{"formula": "SnSiO₄", "sg": "No. 65", "case": "+0.5% biaxial strain in the (010) plane", "xc": "HSE", "calculated smallest direct gap [eV]": 3.549}